First-principles data

1. reaction SiH3OCH(CH2N(CH3)2)(CH3)* → dmap* + SiH3* on Ni/Si-terminated NiSi(010) (axes b < a < c), dmap: 1-dimethylamino-2-propoxide: rev-vdW-DF2 (remark: the saddle has no imaginary mode on a rigid slab; the barrier may be too low, as DFT didn't follow the whole path; it probably has a faster way to split) O-Si distance in the transition state (breaking bond) 2.20 Å, net Bader charge on the adsorbate in the transition state -0.65 e, zero-point correction to the forward barrier 0.03 eV
2. isolated neutral Kr–Os atom pair, state: lowest found, energy reference: free atoms: scalar-relativistic r2SCAN (remark: not checked against measurements; lacks spin-orbit coupling, which matters here) interaction energy (1.8 Å apart) 7.256 eV, interaction energy (2 Å apart) 3.358 eV, interaction energy (2.2 Å apart) 1.542 eV, interaction energy (2.4 Å apart) 0.663 eV, interaction energy (2.6 Å apart) 0.270 eV, interaction energy (2.8 Å apart) 0.093 eV
3. polar orthorhombic Pca2_1 phase of ZrO2 with 12.5% of its cations replaced by La plane by plane in adjacent planes normal to its a axis and 3.12% of its O sites vacant for charge compensation, fully relaxed Zr28La4O62 supercell, single-domain, x_1 along the long axis and x_3 along P, with P referenced to fluorite: r2SCAN (remark: not checked against measurements; a more distorted form of the stress-free polar phase is lower) elastic constant C11 262 GPa, elastic constant C22 316 GPa, elastic constant C33 347 GPa, elastic constant C23 116 GPa, elastic constant C13 93 GPa, elastic constant C12 106 GPa
4. O_i in a-In-Ga-Zn-O (In:Ga:Zn = 3:2:1), at a site where it rests at charge 0 as a peroxide ion, with O bonded to Ga at 1.97 Å, Ga at 2.02 Å, Zn at 2.15 Å, and O bonded to In at 2.18 Å, Zn at 2.24 Å, Fermi level at the conduction band minimum, against ½O2: r2SCAN (remark: a learned potential made the glass; not checked against measurements, and a related check on crystals missed; one site in one model) formation energy (charge 0) 0.78 eV, formation energy (charge -2) -0.11 eV
5. interstitial H in amorphous In-Ga-Zn oxide (In:Ga:Zn = 2:1:3), 162-atom sample no. 6, Fermi level at the conduction band minimum, against ½H2: r2SCAN (remark: a learned potential made the glass; not checked against measurements; the trap may ionise in a larger cell; includes a lasting rearrangement of the glass) formation energy at the most stable site (charge -1, as a hydroxyl beside two trapped electrons) 0.80 eV
6. In2O3 in the amorphous state, In atom (bonded to 5 O; 2.64 Å from the defect) at an O vacancy holding two H (charge +2; as one H on metal and a hydroxyl; the missing O was bonded to 4 In; nearest metals In at 2.0 Å, In at 2.1 Å, In at 2.7 Å, In at 2.8 Å and In at 3.8 Å): r2SCAN (remark: such values missed their lab check, which had only other elements; a learned potential made the glass) quadrupole coupling C_Q of ¹¹⁵In 178 MHz, field-gradient asymmetry η 0.37
7. otherwise H-passivated Si(001)-(2×1) surface, loss peak (mostly the Ge-H stretch of GeH2 bonded to two Si) in the infrared difference spectrum (after less before, reacting groups only, field normal to the surface, 20 cm-1 line width) of the step Cl* + H* → HCl(g) (with one atom from each of two neighbouring top atoms that aren't dimerised (SiH-Cl and GeH-H); each site atom also has an outer H), 2.4 nm² per periodic cell: r2SCAN+rVV10 (remark: the product may have lower forms) harmonic wavenumber 2091 cm-1
8. TiO2 in the rutile structure with Ge occupying 1 of the Ti sites in 8 formula units, coherent (101) epitaxy on RuO2, no misfit relaxation, film symmetry P-1: r2SCAN+rVV10 (remark: not checked against measurements) effective coordination number of Ge 6, largest displacement of Ge from its ideal site 0.00 Å, largest displacement of O from its ideal site 0.08 Å
9. metathesis reaction MoI4 + AlCl3 → MoClI3 + AlCl2I in the gas phase: CCSD(T)//ωB97X-D3(BJ) (remark: not checked against measurements) reaction enthalpy at 298 K 27.8 kJ/mol
10. clean strained-Si (001) surface (2×1, +3.0% in-plane strain), reaction C (adatom) + Si (top layer) → C (top layer) + Si (adatom) (an adatom's exchange into the top layer), in-plane supercell area 2.51 nm²: HSE06-D3(BJ)//r2SCAN+rVV10 (remark: not checked against measurements; a bare dimer is flat rather than buckled in some state; on this stretched face a flat dimer may be lower) activation barrier 0.95 eV, reverse barrier 1.30 eV
11. a-Al2O3 with a surface OH coverage of 7.2 per nm², reaction O-H* + MoOF4 → O-MoOF3* + HF at a full inhibitor layer of aniline (bound by aniline + OH* → C6H6N* + H2O; 4.5 per nm²), in-plane cell area 1.11 nm²: HSE06-D3(BJ)//r2SCAN+rVV10 (remark: not checked against measurements; from a constrained structure, not a true saddle; its electronic state is in doubt; one patch of a glass that a learned potential made; the slab has a lower form; the true top may be higher) transition-state energy (relative to the separated reactants) 1.57 eV, activation barrier (from the adsorbed state) 1.91 eV, shift of the transition-state energy by the inhibitor (inhibited less uninhibited surface, each at its best site) 2.89 eV
12. clean (0001) facet of Ru, reaction AlMe2(OiPr) → AlMe(OiPr)* + Me* (AlMe2(OiPr) = isopropoxodimethylaluminium) at a full inhibitor layer of acetylacetone (enol) (bound by Hacac → C5H7O2* + ½ H2; 2.5 per nm²), less one molecule per cell,, in-plane cell area 1.57 nm², pressure of the gas 10 Pa: transition-state theory on rev-vdW-DF2//r2SCAN+rVV10 (remark: not checked against measurements; other bonds change too; with estimated vibrations) log10 of the reverse rate constant in s⁻¹ (250 °C) -0.5
13. amorphous InGaZnO_x (In/Ga/Zn molar ratio 4/2/3), O atom (bonded to 2 In, 1 Ga and 1 Zn at 1.96 to 2.14 Å), quenched, defect-free, sample ID 6: r2SCAN (remark: such values missed their lab check; a learned potential made the glass) quadrupole coupling C_Q of ¹⁷O 1.82 MHz, field-gradient asymmetry η 0.47
14. Ge(111) surface with each topmost Ge atom bonded to one H atom, etch step (*Ge)SiH2F + H2O(g) → *GeH + SiH2F(OH)(g) (H2O breaking the last Si-Ge back bond), A_cell = 1.25 nm²: HSE06-D3(BJ)//r2SCAN+rVV10 (remark: not checked against measurements) adsorption energy before reaction (negative if bound) -0.26 eV, reaction energy (from the separated reactants to the separated products) -0.53 eV, reaction energy (from the separated reactants to the adsorbed products, before desorption) -0.80 eV, desorption energy of the gaseous product 0.27 eV
15. underdense amorphous InGaZnO4 of density 5.24 g/cm³, O atom (bonded to 2 In and 1 Ga at 1.87 to 2.15 Å), quenched, defect-free, sample ID 8: LAK on r2SCAN geometries (remark: such values missed their lab check; a learned potential made the glass) quadrupole coupling C_Q of ¹⁷O 5.25 MHz
16. aqueous conversion of [Fe(C2H3O3)(H2O)4]²⁺ (octahedral, sextet, ligand bound by 1 alcohol O and 1 carboxyl O, protonated at carboxyl O) to [Fe(C2H3O3)(H2O)5]²⁺ (octahedral, sextet, ligand bound by 1 alcohol O, protonated at carboxyl O), balanced by liquid water; ligand, in any protonation state: glycolate: LC-ωPBE-D3(BJ)/SMD//B3LYP-D4 with no outer waters (remark: not checked against measurements) standard Gibbs energy change at 25 °C 13.9 kJ/mol
17. α-GeSe in Pnma, F on Se's site, with the pure elements as reservoirs: HSE06 (remark: not checked against measurements) formation energy with Fermi level in mid gap -1.47 eV, most stable charge with Fermi level in mid gap 1 e, formation energy with Fermi level at valence band top (charge +1) -2.14 eV, formation energy with Fermi level at valence band top (charge -1) -0.35 eV
18. clean (110) facet of W, MoCl5 adsorbed on a full inhibitor layer of butylamine (bound by BuNH2 → C4H10N* + ½ H2; 6.1 per nm²), in-plane cell area 1.48 nm²: r2SCAN+rVV10 (remark: not checked against measurements; the adsorbed precursor is ionized, so this holds only at about one per cell) molecular adsorption energy (negative if bound) -1.61 eV
19. a free-standing (100) film of 6 cation layers cut from antipolar orthorhombic (Pbca) HfO2, indexed on a 10.0 × 5.2 × 5.0 Å cell, with 2 H2O taken up on each face per 26 Å² cell: r2SCAN+rVV10 (remark: not checked against measurements) energy relative to the bulk monoclinic (P21/c) phase and free H2O at 0 K 0.3 meV per cation, energy of the crystal that it was cut from relative to the bulk monoclinic (P21/c) phase 24.0 meV per cation
20. polar o-HfO2 co-doped on the cation sublattice with Sc (12.5%) and Nb (12.5%), at zero stress, single quasirandom Hf24Sc4Nb4O64 supercell without domain walls, tensor axes: 1 long axis, 3 along P (P = 0 in fluorite): HSE06 (remark: not checked against measurements) elastic constant C44 93 GPa, elastic constant C55 81 GPa, elastic constant C66 125 GPa
21. silanol-terminated SiO2 (α-cristobalite, (101) face) with 4.9 single ≡Si–OH sites per nm², surface O atom (bonded to Si, and to Si of the adsorbate; 0.1 Å above the adsorbate-free surface's top heavy atom) beside the adsorbed product of the step O-SiMe2(NMe2)* + H2O → O-SiMe(NMe2)(OH)* + CH4 (earlier: SiMe2(NMe2)2 binds at O-H and loses NMe2 as HNMe2), θ = 0.61 nm⁻²: r2SCAN ΔSCF on r2SCAN+rVV10 geometries (remark: its lab check passed, but had no case like this; the product may have lower forms) core-level O 1s binding energy (from the vacuum level of the adsorbate-free surface, calibrated to one measured line) 537.79 eV, core-level O 1s binding-energy shift (relative to the substrate's own line) -0.19 eV, initial-state part of the O 1s shift (relative to the substrate's own line) -0.21 eV, final-state (screening) part of the O 1s shift (relative to the substrate's own line) 0.02 eV
22. gaseous WF5(OMe): PBE0-D3(BJ) dipole moment 4.63 D, HOMO energy -10.38 eV, computed HOMO-LUMO gap 6.75 eV, zero-point energy 142.5 kJ/mol, standard entropy at 298 K 423 J/(mol K), harmonic wavenumber of the strongest infrared band 689 cm-1
23. Y substituting for Hf paired with an O vacancy at the 180° domain wall on (100) in polar orthorhombic (Pca2₁) Hf0.5Zr0.5O2, with the tetragonal pattern reversed and the polar layers in register, cations ordered in planes that alternate along c, charge +1, defect at (0, 0, 0) and (-0.25, -0.25, -0.25) of the non-polar parent's cell, 3-fold O site, one defect per 51 Å² of wall, wall moving with oxygen crossing the cation plane: PBEsol on r2SCAN+rVV10 geometries (remark: not checked against measurements) barrier for the same area of wall without the defect 0.116 eV
24. Σ11 (113)[1-10] symmetric tilt grain boundary in CsCl-type NiAl: r2SCAN (remark: not checked against measurements) grain boundary energy 1.142 J/m², excess volume per area 0.30 Å
25. surface reaction CH3C(CH2)(CH3)N_ads → CH3C(CH3)N_ads + CH2_ads over Mo(110): optB88-vdW//rev-vdW-DF2 (remark: the same calculation in rev-vdW-DF2 missed its lab check) activation barrier from the adsorbed reactant 0.57 eV
26. the gas-phase dissociation CHClBrI → CHClBr + I: ωB97M-V//ωB97X-D3(BJ) (remark: not checked against measurements) bond dissociation energy at 0 K 1.83 eV
27. a-TiO2 with a surface OH coverage of 4.1 per nm², tricarbonyl(trimethylenemethane)ruthenium adsorbed on a full inhibitor layer of 3-hexyne (bound by hexyne + H* → C6H11*; 2.7 per nm²), in-plane cell area 1.46 nm²: rev-vdW-DF2//r2SCAN+rVV10 (remark: not checked against measurements; one patch of a glass that a learned potential made) molecular adsorption energy (negative if bound) -0.39 eV
28. the gas-phase ligand exchange SiH2Cl2 + Zn(C2H5)2 → SiHCl2CH2CH3 + ZnH(C2H5): PBE0-D3(BJ)//ωB97X-D3(BJ) (remark: not checked against measurements) reaction enthalpy at 298 K -44.5 kJ/mol
29. indium zinc oxide (amorphous, 1 In per 1 Zn), In atom (with a share of the trapped electrons; neighbours O at 2.11, 2.14, 2.26 and 2.46 Å; nearest metal In at 2.83 Å; 1.69 Å from the defect) at an O vacancy holding one H (charge -1; as H on metal; the missing O was bonded to 3 In and 1 Zn; nearest metals In at 1.7 Å, In at 2.3 Å, In at 2.5 Å, In at 2.5 Å and Zn at 3.5 Å): HSE06 on r2SCAN geometries (remark: such values missed their lab check, which had only other elements; a learned potential made the glass; it may ionize in a larger cell; metals trap two of the electrons, and in HSE06 such forms are almost never as stable as charge +1) quadrupole coupling C_Q of ¹¹⁵In -172 MHz, field-gradient asymmetry η 0.67
30. Si-Si scission by H2O(l) (Si model cluster: Si(SiH3)2(OH)-SiH3), direct mechanism in pure water, no adduct, 2 extra explicit H2O: ωB97M-V/C-PCM//B3LYP-D4 (remark: this method missed its lab check; the change with temperature is unreliable) log10 of the Eyring rate per bond in s⁻¹ (80 °C, in pure water) -7.7, log10 of the Eyring rate per bond in s⁻¹ (160 °C, in pure water) -5.6
31. the gas-phase dissociation TeF4 → TeF3 + F: PBE0-D3(BJ)//ωB97X-D3(BJ) (remark: not checked against measurements) bond dissociation energy at 0 K 4.22 eV
32. TiAl in P4/mmm, free-standing 0.85 nm diameter [100] nanowire, indices of the four-atom cell, 14 atoms per repeat, as Al7Ti7: r2SCAN (remark: not checked against measurements; magnetic here, unlike the bulk, perhaps spuriously) excess energy over the bulk crystal (0 K) 1.049 eV/atom, excess energy per nominal surface area (0 K) 2.22 J/m²